Calculated properties

A Ga atom (bonded to 4 O; 3.96 Å from the defect) at an O vacancy holding two H (charge +2; as one H on metal and a hydroxyl; the missing O was bonded to 2 Ga and 1 Zn; nearest metals Ga at 2.0 Å, Zn at 2.1 Å, Ga at 2.5 Å, Ga at 3.1 Å and In at 3.4 Å) in glassy InGaZnO4 was studied in HSE06 on r²SCAN geometries (remark: such values missed their lab check; a learned potential made the glass; the sign means little, as η is near 1), where its C_Q(⁷¹Ga) equals 7.5 MHz.

Within LAK on r²SCAN geometries, a Ga atom (bonded to 4 O; 3.50 Å from the defect) at an O vacancy (charge +2; the missing O was bonded to 1 In and 2 Ga; nearest metals Ga at 1.9 Å, In at 2.5 Å, Ga at 2.7 Å, In at 3.4 Å and Ga at 3.5 Å) in amorphous In-Ga mixed oxide with a molar In-to-Ga ratio of 1:1 (remark: such values missed their lab check; a learned potential made the glass; includes a lasting rearrangement of the glass; the sign means little, as η is near 1) is found to have a C_Q(⁷¹Ga) of 12.1 MHz.

A Ga atom (bonded to 4 O; to 5 O without the defect; 2.49 Å from the defect) at an O vacancy (charge 0; the missing O was bonded to 1 In and 2 Ga; nearest metals In at 1.4 Å, Ga at 2.0 Å, Ga at 2.5 Å, Zn at 3.5 Å and Ga at 3.5 Å) in amorphous In-Ga-Zn oxide (In:Ga:Zn = 2:3:1) was studied in DFT (r2SCAN) (remark: such values missed their lab check; a learned potential made the glass), where its C_Q(⁷¹Ga) equals -12.5 MHz and its EFG asymmetry parameter η equals 0.86.

A Ga atom (bonded to 4 O at 1.82 to 1.86 Å) in amorphous InGaZnO_x (In/Ga/Zn molar ratio 1/3/2) (defect-free quenched configuration #5) was studied in HSE06 on r²SCAN geometries (remark: such values missed their lab check; a learned potential made the glass), where its C_Q(⁷¹Ga) equals 16.9 MHz.

A Ga atom (bonded to 4 O and 1 H; to 5 O without the defect; 2.00 Å from the defect) at an O vacancy holding two H (charge +2; as one H on metal and a hydroxyl; the missing O was bonded to 1 In, 1 Ga and 2 Zn; nearest metals Zn at 1.7 Å, Ga at 2.0 Å, Zn at 2.1 Å, In at 3.0 Å and Ga at 3.4 Å) in amorphous In-Ga-Zn oxide (In:Ga:Zn = 3:1:2) was studied in LAK on r²SCAN geometries (remark: such values missed their lab check; a learned potential made the glass; includes a lasting rearrangement of the glass), where its C_Q(⁷¹Ga) equals 21.7 MHz.

Within HSE06 on r²SCAN geometries, a Ga atom (bonded to 4 O at 1.84 to 1.89 Å) (the higher in coupling of 2 such) in amorphous In-Ga-Zn oxide (In:Ga:Zn = 2:2:1) (defect-free, quenched sample 4) (remark: such values missed their lab check; a learned potential made the glass) is found to have a C_Q(⁷¹Ga) of 12.0 MHz.

A Ga atom (with a share of the trapped electrons; neighbours O at 1.81, 1.91 and 1.96 Å; nearest metal Ga at 2.48 Å; 1.55 Å from the defect) at an O vacancy (charge 0; the missing O was bonded to 4 Ga; nearest metals Ga at 1.5 Å, Ga at 1.8 Å, Ga at 2.3 Å, Ga at 2.3 Å and Ga at 3.4 Å) in glassy Ga2O3 was studied in DFT (r2SCAN) (remark: such values missed their lab check; a learned potential made the glass), where its C_Q(⁷¹Ga) equals -32.9 MHz and its EFG asymmetry parameter η equals 0.28.

Within DFT (r2SCAN), a Ga atom (bonded to 4 O; 3.45 Å from the defect) at interstitial H (charge +1; as a hydroxyl; nearest metals In at 2.4 Å, In at 2.5 Å, In at 2.6 Å, Ga at 3.1 Å and In at 3.1 Å) in amorphous InGaZnO_x (In/Ga/Zn molar ratio 3/1/1) (remark: such values missed their lab check; a learned potential made the glass) is found to have a C_Q(⁷¹Ga) of -13.0 MHz and an EFG asymmetry parameter η of 0.55.

A Ga atom (bonded to 4 O; 3.85 Å from the defect) at interstitial H (charge -1; as H on metal; nearest metals In at 1.8 Å, Ga at 1.9 Å, Ga at 3.2 Å, In at 3.3 Å and Ga at 3.7 Å) in amorphous In-Ga mixed oxide with a molar In-to-Ga ratio of 1:2 was studied in LAK on r²SCAN geometries (remark: such values missed their lab check; a learned potential made the glass; usually not the lowest form at this charge), where its C_Q(⁷¹Ga) equals -15.2 MHz.

A Ga atom (bonded to 5 O; 3.53 Å from the defect) at interstitial H (charge -1; as H on metal; nearest metals In at 1.8 Å, Ga at 2.2 Å, Ga at 2.7 Å, Zn at 3.1 Å and In at 3.1 Å) in amorphous In-Ga-Zn oxide (In:Ga:Zn = 1:2:1) was studied in LAK on r²SCAN geometries (remark: such values missed their lab check; a learned potential made the glass; usually not the lowest form at this charge), where its C_Q(⁷¹Ga) equals 12.7 MHz.